Computed values

With the Boltzmann equation for a metal (on r2SCAN's electron-phonon coupling, with PBEsol's spin-orbit correction), we obtain for YPdSn (Pnma) a mean free path of electrons at 300 K in r2SCAN, with any correction for spin-orbit coupling of 6.2 nm, a phonon-limited resistivity at 300 K in r2SCAN, with any correction for spin-orbit coupling of 35.63 μΩ cm, a resistivity at 300 K of a square wire 8 nm wide in r2SCAN, with any correction for spin-orbit coupling of 42.2 μΩ cm, a Drude lifetime of the electrons at 300 K in r2SCAN, with any correction for spin-orbit coupling of 9.8 fs, a ratio of the highest to the lowest resistivity by direction of 1.64 and a phonon-limited resistivity at 300 K along the best direction of 26.81 μΩ cm.
Calculations on DyGa3 (Pm-3m) with phonons alone in r2SCAN, at 300 K yield a mean free path of electrons at 300 K in r2SCAN, with any correction for spin-orbit coupling of 6.8 nm and a phonon-limited resistivity at 300 K in r2SCAN, with any correction for spin-orbit coupling of 15.64 μΩ cm.
With the Boltzmann equation for a metal (on r2SCAN's electron-phonon coupling, with PBEsol's spin-orbit correction), we obtain for YPtGa (Pnma) a mean free path of electrons at 300 K in r2SCAN, with any correction for spin-orbit coupling of 4.5 nm, a phonon-limited resistivity at 300 K in r2SCAN, with any correction for spin-orbit coupling of 42.79 μΩ cm, a resistivity at 300 K of a square wire 8 nm wide in r2SCAN, with any correction for spin-orbit coupling of 43.4 μΩ cm, a Drude lifetime of the electrons at 300 K in r2SCAN, with any correction for spin-orbit coupling of 8.4 fs, a ratio of the highest to the lowest resistivity by direction of 2.18 and a phonon-limited resistivity at 300 K along the best direction of 32.95 μΩ cm.
Calculations on SrAg6Si2 (P4/mmm) with phonons alone in r2SCAN, at 300 K yield a mean free path of electrons at 300 K in r2SCAN, with any correction for spin-orbit coupling of 14.4 nm and a phonon-limited resistivity at 300 K of 11.16 μΩ cm.
With phonons alone in r2SCAN, at 300 K, we obtain for Tm5Ti3N8 (R-3m) a mean free path of electrons at 300 K in r2SCAN, with any correction for spin-orbit coupling of 5.0 nm and a phonon-limited resistivity at 300 K of 28.12 μΩ cm.
With the Boltzmann equation for a metal (on r2SCAN's electron-phonon coupling, with PBEsol's spin-orbit correction), we obtain for Hf3O (R-3c) a mean free path of electrons at 300 K in r2SCAN, with any correction for spin-orbit coupling of 7.5 nm, a phonon-limited resistivity at 300 K of 53.58 μΩ cm, a resistivity at 300 K of a square wire 8 nm wide in r2SCAN, with any correction for spin-orbit coupling of 52.2 μΩ cm, a Drude lifetime of the electrons at 300 K in r2SCAN, with any correction for spin-orbit coupling of 21.6 fs, a ratio of the highest to the lowest resistivity by direction in r2SCAN, with any correction for spin-orbit coupling of 2.40 and a phonon-limited resistivity at 300 K along the best direction in r2SCAN, with any correction for spin-orbit coupling of 32.72 μΩ cm.
With the Boltzmann equation for a metal (on r2SCAN's electron-phonon coupling, with PBEsol's spin-orbit correction), we obtain for BaPtGe (P213) a mean free path of electrons at 300 K in r2SCAN, with any correction for spin-orbit coupling of 12.0 nm, a phonon-limited resistivity at 300 K of 40.74 μΩ cm, a resistivity at 300 K of a square wire 8 nm wide in r2SCAN, with any correction for spin-orbit coupling of 87.5 μΩ cm, a Drude lifetime of the electrons at 300 K in r2SCAN, with any correction for spin-orbit coupling of 22.8 fs, a ratio of the highest to the lowest resistivity by direction in r2SCAN, with any correction for spin-orbit coupling of 1.00 and a phonon-limited resistivity at 300 K along the best direction in r2SCAN, with any correction for spin-orbit coupling of 40.74 μΩ cm.
Calculations on A7 phosphorus with phonons alone in r2SCAN, at 300 K yield a mean free path of electrons at 300 K in r2SCAN, with any correction for spin-orbit coupling of 14.8 nm and a phonon-limited resistivity at 300 K of 38.72 μΩ cm.
With the Boltzmann equation for a metal (on r2SCAN's electron-phonon coupling, with PBEsol's spin-orbit correction), we obtain for CaAcHg2 (Fm-3m) a mean free path of electrons at 300 K in r2SCAN, with any correction for spin-orbit coupling of 4.4 nm, a phonon-limited resistivity at 300 K of 37.20 μΩ cm, a resistivity at 300 K of a square wire 8 nm wide in r2SCAN, with any correction for spin-orbit coupling of 53.3 μΩ cm, a Drude lifetime of the electrons at 300 K in r2SCAN, with any correction for spin-orbit coupling of 6.1 fs, a ratio of the highest to the lowest resistivity by direction in r2SCAN, with any correction for spin-orbit coupling of 1.00 and a phonon-limited resistivity at 300 K along the best direction in r2SCAN, with any correction for spin-orbit coupling of 37.20 μΩ cm.
Calculations on CrB-type HfAl with the Boltzmann equation for a metal (on r2SCAN's electron-phonon coupling, with PBEsol's spin-orbit correction) yield a mean free path of electrons at 300 K in r2SCAN, with any correction for spin-orbit coupling of 5.6 nm, a phonon-limited resistivity at 300 K in r2SCAN, with any correction for spin-orbit coupling of 25.26 μΩ cm, a resistivity at 300 K of a square wire 8 nm wide in r2SCAN, with any correction for spin-orbit coupling of 19.6 μΩ cm, a Drude lifetime of the electrons at 300 K in r2SCAN, with any correction for spin-orbit coupling of 8.6 fs, a ratio of the highest to the lowest resistivity by direction in r2SCAN, with any correction for spin-orbit coupling of 2.85 and a phonon-limited resistivity at 300 K along the best direction in r2SCAN, with any correction for spin-orbit coupling of 14.78 μΩ cm.
Calculations on Hf4C3N (R-3m) with the Boltzmann equation for a metal (on r2SCAN's electron-phonon coupling, with PBEsol's spin-orbit correction) yield a mean free path of electrons at 300 K in r2SCAN, with any correction for spin-orbit coupling of 16.1 nm, a phonon-limited resistivity at 300 K of 13.52 μΩ cm, a resistivity at 300 K of a square wire 8 nm wide in r2SCAN, with any correction for spin-orbit coupling of 32.4 μΩ cm, a Drude lifetime of the electrons at 300 K in r2SCAN, with any correction for spin-orbit coupling of 16.6 fs, a ratio of the highest to the lowest resistivity by direction in r2SCAN, with any correction for spin-orbit coupling of 1.95 and a phonon-limited resistivity at 300 K along the best direction in r2SCAN, with any correction for spin-orbit coupling of 11.33 μΩ cm.
Calculations on ordered Hf0.8Ti0.2N (R-3m) with the Boltzmann equation for a metal (on r2SCAN's electron-phonon coupling, with PBEsol's spin-orbit correction) yield a mean free path of electrons at 300 K in r2SCAN, with any correction for spin-orbit coupling of 3.7 nm, a phonon-limited resistivity at 300 K in r2SCAN, with any correction for spin-orbit coupling of 22.81 μΩ cm, a resistivity at 300 K of a square wire 8 nm wide in r2SCAN, with any correction for spin-orbit coupling of 31.2 μΩ cm, a Drude lifetime of the electrons at 300 K of 3.95 fs, a ratio of the highest to the lowest resistivity by direction in r2SCAN, with any correction for spin-orbit coupling of 1.07 and a phonon-limited resistivity at 300 K along the best direction in r2SCAN, with any correction for spin-orbit coupling of 22.34 μΩ cm.
With phonons alone in r2SCAN, at 300 K, we obtain for Ti5Si3C (P63/mcm) a mean free path of electrons at 300 K in r2SCAN, with any correction for spin-orbit coupling of 2.9 nm and a phonon-limited resistivity at 300 K in r2SCAN, with any correction for spin-orbit coupling of 60.80 μΩ cm.
With the Boltzmann equation for a metal (on r2SCAN's electron-phonon coupling, with PBEsol's spin-orbit correction), we obtain for TaMo7 (Immm) a mean free path of electrons at 300 K in r2SCAN, with any correction for spin-orbit coupling of 15.1 nm, a phonon-limited resistivity at 300 K of 6.47 μΩ cm, a resistivity at 300 K of a square wire 8 nm wide in r2SCAN, with any correction for spin-orbit coupling of 15.2 μΩ cm, a Drude lifetime of the electrons at 300 K in r2SCAN, with any correction for spin-orbit coupling of 15.5 fs, a ratio of the highest to the lowest resistivity by direction in r2SCAN, with any correction for spin-orbit coupling of 1.28 and a phonon-limited resistivity at 300 K along the best direction in r2SCAN, with any correction for spin-orbit coupling of 5.90 μΩ cm.
With the Boltzmann equation for a metal (on r2SCAN's electron-phonon coupling, with PBEsol's spin-orbit correction), we obtain for Sc4Bi3Se (Cmmm) a mean free path of electrons at 300 K in r2SCAN, with any correction for spin-orbit coupling of 7.4 nm, a phonon-limited resistivity at 300 K in r2SCAN, with any correction for spin-orbit coupling of 35.56 μΩ cm, a resistivity at 300 K of a square wire 8 nm wide in r2SCAN, with any correction for spin-orbit coupling of 51.5 μΩ cm, a Drude lifetime of the electrons at 300 K in r2SCAN, with any correction for spin-orbit coupling of 13.6 fs, a ratio of the highest to the lowest resistivity by direction of 1.13 and a phonon-limited resistivity at 300 K along the best direction of 33.51 μΩ cm.
Calculations on Zr3PbN (Cmcm) with the Boltzmann equation for a metal (on r2SCAN's electron-phonon coupling, with PBEsol's spin-orbit correction) yield a mean free path of electrons at 300 K in r2SCAN, with any correction for spin-orbit coupling of 4.6 nm, a phonon-limited resistivity at 300 K of 46.32 μΩ cm, a resistivity at 300 K of a square wire 8 nm wide in r2SCAN, with any correction for spin-orbit coupling of 28.0 μΩ cm, a Drude lifetime of the electrons at 300 K in r2SCAN, with any correction for spin-orbit coupling of 10.3 fs, a ratio of the highest to the lowest resistivity by direction in r2SCAN, with any correction for spin-orbit coupling of 5.55 and a phonon-limited resistivity at 300 K along the best direction in r2SCAN, with any correction for spin-orbit coupling of 21.96 μΩ cm.
Calculations on RbPt4Sn12 (Im-3) with the Boltzmann equation for a metal (on r2SCAN's electron-phonon coupling, with PBEsol's spin-orbit correction) yield a mean free path of electrons at 300 K in r2SCAN, with any correction for spin-orbit coupling of 4.2 nm, a phonon-limited resistivity at 300 K of 82.58 μΩ cm, a resistivity at 300 K of a square wire 8 nm wide in r2SCAN, with any correction for spin-orbit coupling of 129.4 μΩ cm, a Drude lifetime of the electrons at 300 K in r2SCAN, with any correction for spin-orbit coupling of 8.4 fs, a ratio of the highest to the lowest resistivity by direction in r2SCAN, with any correction for spin-orbit coupling of 1.00 and a phonon-limited resistivity at 300 K along the best direction in r2SCAN, with any correction for spin-orbit coupling of 82.58 μΩ cm.
Calculations on InHf3N2 (P63/mmc) with the Boltzmann equation for a metal (on r2SCAN's electron-phonon coupling, with PBEsol's spin-orbit correction) yield a mean free path of electrons at 300 K in r2SCAN, with any correction for spin-orbit coupling of 3.6 nm, a phonon-limited resistivity at 300 K in r2SCAN, with any correction for spin-orbit coupling of 67.57 μΩ cm, a resistivity at 300 K of a square wire 8 nm wide in r2SCAN, with any correction for spin-orbit coupling of 87.6 μΩ cm, a Drude lifetime of the electrons at 300 K in r2SCAN, with any correction for spin-orbit coupling of 8.7 fs, a ratio of the highest to the lowest resistivity by direction in r2SCAN, with any correction for spin-orbit coupling of 1.08 and a phonon-limited resistivity at 300 K along the best direction in r2SCAN, with any correction for spin-orbit coupling of 65.90 μΩ cm.
Calculations on Y2InSe (Cmcm) with phonons alone in r2SCAN, at 300 K yield a mean free path of electrons at 300 K in r2SCAN, with any correction for spin-orbit coupling of 6.0 nm and a phonon-limited resistivity at 300 K of 46.53 μΩ cm.
Calculations on ScGa2 (Imma) with phonons alone in r2SCAN, at 300 K yield a mean free path of electrons at 300 K in r2SCAN, with any correction for spin-orbit coupling of 5.6 nm and a phonon-limited resistivity at 300 K in r2SCAN, with any correction for spin-orbit coupling of 26.27 μΩ cm.
With phonons alone in r2SCAN, at 300 K, we obtain for Ru7B3 (P63mc) a mean free path of electrons at 300 K in r2SCAN, with any correction for spin-orbit coupling of 1.4 nm and a phonon-limited resistivity at 300 K of 135.09 μΩ cm.
With phonons alone in r2SCAN, at 300 K, we obtain for ZrNbCu (P4/nmm) a mean free path of electrons at 300 K in r2SCAN, with any correction for spin-orbit coupling of 3.3 nm and a phonon-limited resistivity at 300 K in r2SCAN, with any correction for spin-orbit coupling of 29.79 μΩ cm.
With the Boltzmann equation for a metal (on r2SCAN's electron-phonon coupling, with PBEsol's spin-orbit correction), we obtain for Sc3Sb2Te (Immm) a mean free path of electrons at 300 K in r2SCAN, with any correction for spin-orbit coupling of 10.6 nm, a phonon-limited resistivity at 300 K in r2SCAN, with any correction for spin-orbit coupling of 21.04 μΩ cm, a resistivity at 300 K of a square wire 8 nm wide in r2SCAN, with any correction for spin-orbit coupling of 34.4 μΩ cm, a Drude lifetime of the electrons at 300 K of 17.3 fs, a ratio of the highest to the lowest resistivity by direction in r2SCAN, with any correction for spin-orbit coupling of 1.06 and a phonon-limited resistivity at 300 K along the best direction in r2SCAN, with any correction for spin-orbit coupling of 20.30 μΩ cm.
Calculations on Sc3Zr2N4 (R-3m) with phonons alone in r2SCAN, at 300 K yield a mean free path of electrons at 300 K in r2SCAN, with any correction for spin-orbit coupling of 5.8 nm and a phonon-limited resistivity at 300 K of 33.52 μΩ cm.